Simulation summary

When WN (space group P63/mmc) is calculated with DFT (PBE), the lattice parameter a is 2.857 Å and the lattice parameter c is 11.62 Å.